First-principles data

CrB-type strontium monosilicide (Cmcm), c < a < b setting by RPBE + Boltzmann transport with electron-phonon scattering (remark: the same calculation in r2SCAN missed its lab check on Hall coefficients for a constant mean free path; so anisotropic that a polycrystal's value can lie far from the mean; the functionals disagree on the Hall coefficient's sign) => weak-field ordinary Hall coefficient at 295 K with the magnetic field along the a axis -16.4 ×10⁻¹⁰ m³/C, ordinary Hall coefficient for B ∥ b and ωcτ ≪ 1 at 295 K (RH < 0 for electrons) 13.9 ×10⁻¹⁰ m³/C, normal Hall coefficient at 295 K in a weak magnetic field parallel to c (negative for n-type conduction) -1.02 ×10⁻¹⁰ m³/C, direction-averaged ordinary low-field Hall coefficient RH at 295 K (negative for electrons) -1.18 ×10⁻¹⁰ m³/C
indium triphosphide (R-3m), r2SCAN-optimized geometry by LAK + Boltzmann transport with a constant relaxation time (remark: the same calculation in r2SCAN missed its lab check on Hall coefficients for a constant mean free path; its Fermi surface is small, so slight doping could change this greatly; the mean Hall coefficient's sign depends on the scattering that is assumed) => weak-field ordinary Hall coefficient at 295 K with the magnetic field along the a axis -148 ×10⁻¹⁰ m³/C, normal Hall coefficient at 295 K in a weak magnetic field parallel to c (negative for n-type conduction) -160 ×10⁻¹⁰ m³/C, direction-averaged ordinary low-field Hall coefficient RH at 295 K (negative for electrons) -152 ×10⁻¹⁰ m³/C
D03 Ni3Sb, r2SCAN-optimized geometry by PBEsol + Boltzmann transport with a constant mean free path (remark: the same calculation in r2SCAN missed its lab check; the lattice has imaginary phonons at 295 K in one or more functionals) => 295 K ordinary Hall coeff. (low field, − for electrons, + for holes) 0.119 ×10⁻¹⁰ m³/C
LuPd2Si (Pnma), r2SCAN-relaxed structure, c < b < a by HSE06 + Boltzmann transport with a constant mean free path (remark: the same calculation in r2SCAN missed its lab check; so anisotropic that a polycrystal's value can lie far from the mean) => weak-field ordinary Hall coefficient at 295 K with the magnetic field along the a axis -2.62 ×10⁻¹⁰ m³/C, ordinary Hall coefficient for B ∥ b and ωcτ ≪ 1 at 295 K (RH < 0 for electrons) -3.99 ×10⁻¹⁰ m³/C, normal Hall coefficient at 295 K in a weak magnetic field parallel to c (negative for n-type conduction) -8.51 ×10⁻¹⁰ m³/C, direction-averaged ordinary low-field Hall coefficient RH at 295 K (negative for electrons) -5.04 ×10⁻¹⁰ m³/C
L10 PtHg, r2SCAN-optimized geometry by HSE06 + Boltzmann transport with a constant relaxation time (remark: the same calculation in r2SCAN missed its lab check on Hall coefficients for a constant mean free path; the mean Hall coefficient's sign depends on the scattering that is assumed) => weak-field ordinary Hall coefficient at 295 K with the magnetic field along the a axis -0.434 ×10⁻¹⁰ m³/C, normal Hall coefficient at 295 K in a weak magnetic field parallel to c (negative for n-type conduction) 1.23 ×10⁻¹⁰ m³/C, direction-averaged ordinary low-field Hall coefficient RH at 295 K (negative for electrons) 0.121 ×10⁻¹⁰ m³/C
Pd3Ga7 (Im-3m), r2SCAN-optimized geometry by HSE06 + Boltzmann transport with a constant relaxation time (remark: the same calculation in r2SCAN missed its lab check on Hall coefficients for a constant mean free path; the mean Hall coefficient's sign depends on the scattering that is assumed) => 295 K ordinary Hall coeff. (low field, − for electrons, + for holes) -0.768 ×10⁻¹⁰ m³/C
Sr2Pt2In (C2/c), r2SCAN-relaxed structure, b < c < a by LAK + Boltzmann transport with a constant relaxation time (remark: the same calculation in r2SCAN missed its lab check on Hall coefficients for a constant mean free path; a component's sign depends on the scattering that is assumed) => direction-averaged ordinary low-field Hall coefficient RH at 295 K (negative for electrons) -10.6 ×10⁻¹⁰ m³/C
La5Pb3As (P6_3/mcm), r2SCAN-optimized geometry by PBEsol + Boltzmann transport with a constant mean free path (remark: the same calculation in r2SCAN missed its lab check; its Fermi surface is small, so slight doping could change this greatly; the mean Hall coefficient's sign depends on the scattering that is assumed) => weak-field ordinary Hall coefficient at 295 K with the magnetic field along the a axis 20.1 ×10⁻¹⁰ m³/C, normal Hall coefficient at 295 K in a weak magnetic field parallel to c (negative for n-type conduction) -273 ×10⁻¹⁰ m³/C, direction-averaged ordinary low-field Hall coefficient RH at 295 K (negative for electrons) -77.5 ×10⁻¹⁰ m³/C
Li2RhGa (F-43m), r2SCAN-optimized geometry by LAK + Boltzmann transport with a constant relaxation time (remark: the same calculation in r2SCAN missed its lab check on Hall coefficients for a constant mean free path; the mean Hall coefficient's sign depends on the scattering that is assumed) => 295 K ordinary Hall coeff. (low field, − for electrons, + for holes) 0.139 ×10⁻¹⁰ m³/C
NbNiB2 (Pnma), DFT-r2SCAN optimised structure, b0 < a0 < c0 by PBEsol + Boltzmann transport with a constant mean free path (remark: the same calculation in r2SCAN missed its lab check; so anisotropic that a polycrystal's value can lie far from the mean) => weak-field ordinary Hall coefficient at 295 K with the magnetic field along the a axis -11.3 ×10⁻¹⁰ m³/C, ordinary Hall coefficient for B ∥ b and ωcτ ≪ 1 at 295 K (RH < 0 for electrons) 3.46 ×10⁻¹⁰ m³/C, normal Hall coefficient at 295 K in a weak magnetic field parallel to c (negative for n-type conduction) 0.682 ×10⁻¹⁰ m³/C, direction-averaged ordinary low-field Hall coefficient RH at 295 K (negative for electrons) -2.38 ×10⁻¹⁰ m³/C
Li2La2Si3 (Cmcm), r2SCAN structure, axes a < c < b by HSE06 + Boltzmann transport with a constant relaxation time (remark: the same calculation in r2SCAN missed its lab check on Hall coefficients for a constant mean free path; the mean Hall coefficient's sign depends on the scattering that is assumed; so anisotropic that a polycrystal's value can lie far from the mean) => weak-field ordinary Hall coefficient at 295 K with the magnetic field along the a axis -30.0 ×10⁻¹⁰ m³/C, ordinary Hall coefficient for B ∥ b and ωcτ ≪ 1 at 295 K (RH < 0 for electrons) 34.5 ×10⁻¹⁰ m³/C, normal Hall coefficient at 295 K in a weak magnetic field parallel to c (negative for n-type conduction) 18.4 ×10⁻¹⁰ m³/C, direction-averaged ordinary low-field Hall coefficient RH at 295 K (negative for electrons) 7.65 ×10⁻¹⁰ m³/C
LaPdAs (P63/mmc), r2SCAN structure by LAK + Boltzmann transport with a constant mean free path (remark: the same calculation in r2SCAN missed its lab check; its Fermi surface is small, so slight doping could change this greatly; the mean Hall coefficient's sign depends on the scattering that is assumed; so anisotropic that a polycrystal's value can lie far from the mean) => weak-field ordinary Hall coefficient at 295 K with the magnetic field along the a axis 3.10 ×10⁻¹⁰ m³/C, normal Hall coefficient at 295 K in a weak magnetic field parallel to c (negative for n-type conduction) -12.1 ×10⁻¹⁰ m³/C, direction-averaged ordinary low-field Hall coefficient RH at 295 K (negative for electrons) -1.97 ×10⁻¹⁰ m³/C
LaOs2B2 (Fddd), crystal structure from r²SCAN, cell edges a, b, c in order of increasing length by HSE06 + Boltzmann transport with a constant relaxation time (remark: the same calculation in r2SCAN missed its lab check on Hall coefficients for a constant mean free path; the mean Hall coefficient's sign depends on the scattering that is assumed; so anisotropic that a polycrystal's value can lie far from the mean) => weak-field ordinary Hall coefficient at 295 K with the magnetic field along the a axis -2.66 ×10⁻¹⁰ m³/C, ordinary Hall coefficient for B ∥ b and ωcτ ≪ 1 at 295 K (RH < 0 for electrons) -2.43 ×10⁻¹⁰ m³/C, normal Hall coefficient at 295 K in a weak magnetic field parallel to c (negative for n-type conduction) -3.71 ×10⁻¹⁰ m³/C, direction-averaged ordinary low-field Hall coefficient RH at 295 K (negative for electrons) -2.93 ×10⁻¹⁰ m³/C
Pd3Tl2Se2 (R-3m), r2SCAN-optimized geometry by PBEsol + Boltzmann transport with a constant relaxation time (remark: the same calculation in r2SCAN missed its lab check on Hall coefficients for a constant mean free path) => weak-field ordinary Hall coefficient at 295 K with the magnetic field along the a axis -0.065 ×10⁻¹⁰ m³/C, normal Hall coefficient at 295 K in a weak magnetic field parallel to c (negative for n-type conduction) 0.284 ×10⁻¹⁰ m³/C, direction-averaged ordinary low-field Hall coefficient RH at 295 K (negative for electrons) 0.052 ×10⁻¹⁰ m³/C
Ba2NiSi3 (P-62m), r2SCAN-optimized geometry by LAK + Boltzmann transport with a constant mean free path (remark: the same calculation in r2SCAN missed its lab check; the mean Hall coefficient's sign depends on the scattering that is assumed; so anisotropic that a polycrystal's value can lie far from the mean) => weak-field ordinary Hall coefficient at 295 K with the magnetic field along the a axis -1.64 ×10⁻¹⁰ m³/C, normal Hall coefficient at 295 K in a weak magnetic field parallel to c (negative for n-type conduction) -11.9 ×10⁻¹⁰ m³/C, direction-averaged ordinary low-field Hall coefficient RH at 295 K (negative for electrons) -5.06 ×10⁻¹⁰ m³/C
body-centered tetragonal indium, r2SCAN-optimized geometry by r²SCAN + Boltzmann transport with a constant relaxation time (remark: this method missed its lab check on Hall coefficients for a constant mean free path; the mean Hall coefficient's sign depends on the scattering that is assumed) => weak-field ordinary Hall coefficient at 295 K with the magnetic field along the a axis -0.414 ×10⁻¹⁰ m³/C, normal Hall coefficient at 295 K in a weak magnetic field parallel to c (negative for n-type conduction) 0.288 ×10⁻¹⁰ m³/C, direction-averaged ordinary low-field Hall coefficient RH at 295 K (negative for electrons) -0.180 ×10⁻¹⁰ m³/C
InTaS2 (P-6m2), r2SCAN-optimized geometry by r²SCAN + SOC + Boltzmann transport with a constant mean free path (remark: the same calculation in r2SCAN missed its lab check; a component's sign depends on the scattering that is assumed; so anisotropic that a polycrystal's value can lie far from the mean) => weak-field ordinary Hall coefficient at 295 K with the magnetic field along the a axis 5.04 ×10⁻¹⁰ m³/C, normal Hall coefficient at 295 K in a weak magnetic field parallel to c (negative for n-type conduction) 1.69 ×10⁻¹⁰ m³/C, direction-averaged ordinary low-field Hall coefficient RH at 295 K (negative for electrons) 3.93 ×10⁻¹⁰ m³/C
LiMg2Ga (Fm-3m), r2SCAN-optimized geometry by r²SCAN + SOC + Boltzmann transport with a constant mean free path (remark: the same calculation in r2SCAN missed its lab check) => 295 K ordinary Hall coeff. (low field, − for electrons, + for holes) 1.08 ×10⁻¹⁰ m³/C
Pb2Bi2Te5 (P-3m1), r2SCAN-optimized geometry by HSE06 + Boltzmann transport with a constant mean free path (remark: the same calculation in r2SCAN missed its lab check; without dispersion, so weakly bound layers or chains may lie too far apart; its Fermi surface is small, so slight doping could change this greatly; it has a gap, or nearly one, in some functional, so may be no metal; this method found a gap on its coarse mesh, which may be false; so anisotropic that a polycrystal's value can lie far from the mean) => weak-field ordinary Hall coefficient at 295 K with the magnetic field along the a axis 288 ×10⁻¹⁰ m³/C, normal Hall coefficient at 295 K in a weak magnetic field parallel to c (negative for n-type conduction) 29.4 ×10⁻¹⁰ m³/C, direction-averaged ordinary low-field Hall coefficient RH at 295 K (negative for electrons) 202 ×10⁻¹⁰ m³/C
Ni2Ga3 (P-3m1), r2SCAN structure by LAK + Boltzmann transport with a constant mean free path (remark: the same calculation in r2SCAN missed its lab check) => weak-field ordinary Hall coefficient at 295 K with the magnetic field along the a axis 2.26 ×10⁻¹⁰ m³/C, normal Hall coefficient at 295 K in a weak magnetic field parallel to c (negative for n-type conduction) 3.54 ×10⁻¹⁰ m³/C, direction-averaged ordinary low-field Hall coefficient RH at 295 K (negative for electrons) 2.69 ×10⁻¹⁰ m³/C
Nb6Zn7 (R-3m), r2SCAN-optimized geometry by PBEsol + Boltzmann transport with a constant relaxation time (remark: the same calculation in r2SCAN missed its lab check on Hall coefficients for a constant mean free path) => weak-field ordinary Hall coefficient at 295 K with the magnetic field along the a axis 3.17 ×10⁻¹⁰ m³/C, normal Hall coefficient at 295 K in a weak magnetic field parallel to c (negative for n-type conduction) -27.3 ×10⁻¹⁰ m³/C, direction-averaged ordinary low-field Hall coefficient RH at 295 K (negative for electrons) -7.00 ×10⁻¹⁰ m³/C
silver(I,III) oxide (P4_2/mmc) by RPBE + Boltzmann transport with electron-phonon scattering (remark: the same calculation in r2SCAN missed its lab check on Hall coefficients for a constant mean free path) => weak-field ordinary Hall coefficient at 295 K with the magnetic field along the a axis -2.31 ×10⁻¹⁰ m³/C, normal Hall coefficient at 295 K in a weak magnetic field parallel to c (negative for n-type conduction) 1.36 ×10⁻¹⁰ m³/C, direction-averaged ordinary low-field Hall coefficient RH at 295 K (negative for electrons) -1.08 ×10⁻¹⁰ m³/C, μ_Hall (295 K, e-ph scattering only, from direction-averaged quantities) 1.2 cm2/V·s
NaSnS2 (R-3m), r2SCAN-optimized geometry by LAK + Boltzmann transport with a constant relaxation time (remark: the same calculation in r2SCAN missed its lab check on Hall coefficients for a constant mean free path; the lattice has imaginary phonons at 295 K in one or more functionals; a component's sign depends on the scattering that is assumed; so anisotropic that a polycrystal's value can lie far from the mean) => weak-field ordinary Hall coefficient at 295 K with the magnetic field along the a axis -3.80 ×10⁻¹⁰ m³/C, normal Hall coefficient at 295 K in a weak magnetic field parallel to c (negative for n-type conduction) -6.58 ×10⁻¹⁰ m³/C, direction-averaged ordinary low-field Hall coefficient RH at 295 K (negative for electrons) -4.72 ×10⁻¹⁰ m³/C
Lu2Pd2Pb (P4/mbm), r2SCAN-optimized geometry by LAK + Boltzmann transport with a constant mean free path (remark: the same calculation in r2SCAN missed its lab check) => weak-field ordinary Hall coefficient at 295 K with the magnetic field along the a axis 0.440 ×10⁻¹⁰ m³/C, normal Hall coefficient at 295 K in a weak magnetic field parallel to c (negative for n-type conduction) -0.701 ×10⁻¹⁰ m³/C, direction-averaged ordinary low-field Hall coefficient RH at 295 K (negative for electrons) 0.059 ×10⁻¹⁰ m³/C
RuAl6 (Cmcm), DFT-r2SCAN optimised structure, b0 < a0 < c0 by r²SCAN + SOC + Boltzmann transport with a constant mean free path (remark: the same calculation in r2SCAN missed its lab check; a component's sign depends on the scattering that is assumed; so anisotropic that a polycrystal's value can lie far from the mean) => weak-field ordinary Hall coefficient at 295 K with the magnetic field along the a axis -1.17 ×10⁻¹⁰ m³/C, ordinary Hall coefficient for B ∥ b and ωcτ ≪ 1 at 295 K (RH < 0 for electrons) -2.94 ×10⁻¹⁰ m³/C, normal Hall coefficient at 295 K in a weak magnetic field parallel to c (negative for n-type conduction) 12.1 ×10⁻¹⁰ m³/C, direction-averaged ordinary low-field Hall coefficient RH at 295 K (negative for electrons) 2.66 ×10⁻¹⁰ m³/C
W2NiB2 (Immm), crystal structure from r²SCAN, cell edges a, b, c in order of increasing length by HSE06 + Boltzmann transport with a constant mean free path (remark: the same calculation in r2SCAN missed its lab check) => weak-field ordinary Hall coefficient at 295 K with the magnetic field along the a axis 6.89 ×10⁻¹⁰ m³/C, ordinary Hall coefficient for B ∥ b and ωcτ ≪ 1 at 295 K (RH < 0 for electrons) -6.48 ×10⁻¹⁰ m³/C, normal Hall coefficient at 295 K in a weak magnetic field parallel to c (negative for n-type conduction) 2.46 ×10⁻¹⁰ m³/C, direction-averaged ordinary low-field Hall coefficient RH at 295 K (negative for electrons) 0.954 ×10⁻¹⁰ m³/C
body-centered cubic elemental mercury, r2SCAN-optimized geometry by r²SCAN + Boltzmann transport with a constant relaxation time (remark: this method missed its lab check on Hall coefficients for a constant mean free path; the lattice has imaginary phonons at 295 K in one or more functionals) => 295 K ordinary Hall coeff. (low field, − for electrons, + for holes) -6.08 ×10⁻¹⁰ m³/C
Heusler LuNi2Sn (Fm-3m), r2SCAN structure by LAK + Boltzmann transport with a constant mean free path (remark: the same calculation in r2SCAN missed its lab check) => 295 K ordinary Hall coeff. (low field, − for electrons, + for holes) 2.78 ×10⁻¹⁰ m³/C
LaRhGe2 (Cmcm), after r2SCAN structural relaxation, unit cell with c < a < b by LAK + Boltzmann transport with a constant mean free path (remark: the same calculation in r2SCAN missed its lab check; a component's sign depends on the scattering that is assumed; so anisotropic that a polycrystal's value can lie far from the mean) => weak-field ordinary Hall coefficient at 295 K with the magnetic field along the a axis 4.16 ×10⁻¹⁰ m³/C, ordinary Hall coefficient for B ∥ b and ωcτ ≪ 1 at 295 K (RH < 0 for electrons) -0.134 ×10⁻¹⁰ m³/C, normal Hall coefficient at 295 K in a weak magnetic field parallel to c (negative for n-type conduction) 1.80 ×10⁻¹⁰ m³/C, direction-averaged ordinary low-field Hall coefficient RH at 295 K (negative for electrons) 1.94 ×10⁻¹⁰ m³/C
Y2CoGa8 (P4/mmm), r2SCAN-optimized geometry by r²SCAN + SOC + Boltzmann transport with a constant relaxation time (remark: the same calculation in r2SCAN missed its lab check on Hall coefficients for a constant mean free path; so anisotropic that a polycrystal's value can lie far from the mean) => weak-field ordinary Hall coefficient at 295 K with the magnetic field along the a axis -1.73 ×10⁻¹⁰ m³/C, normal Hall coefficient at 295 K in a weak magnetic field parallel to c (negative for n-type conduction) -3.49 ×10⁻¹⁰ m³/C, direction-averaged ordinary low-field Hall coefficient RH at 295 K (negative for electrons) -2.32 ×10⁻¹⁰ m³/C
YNiAl3 (Pnma), r2SCAN structure, axes b < a < c by HSE06 + Boltzmann transport with a constant relaxation time (remark: the same calculation in r2SCAN missed its lab check on Hall coefficients for a constant mean free path; a component's sign depends on the scattering that is assumed; so anisotropic that a polycrystal's value can lie far from the mean) => weak-field ordinary Hall coefficient at 295 K with the magnetic field along the a axis 4.21 ×10⁻¹⁰ m³/C, ordinary Hall coefficient for B ∥ b and ωcτ ≪ 1 at 295 K (RH < 0 for electrons) 4.76 ×10⁻¹⁰ m³/C, normal Hall coefficient at 295 K in a weak magnetic field parallel to c (negative for n-type conduction) 1.11 ×10⁻¹⁰ m³/C, direction-averaged ordinary low-field Hall coefficient RH at 295 K (negative for electrons) 3.36 ×10⁻¹⁰ m³/C
OsSi2 (C2/m), r2SCAN structure, axes b < c < a by r²SCAN + Boltzmann transport with a constant mean free path (remark: this method missed its lab check; it has a gap, or nearly one, in some functional, so may be no metal; a component's sign depends on the scattering that is assumed; the bands' parts of the mean Hall coefficient nearly cancel, so unequal scattering could change even its sign; so anisotropic that a polycrystal's value can lie far from the mean) => direction-averaged ordinary low-field Hall coefficient RH at 295 K (negative for electrons) -1.20 ×10⁻¹⁰ m³/C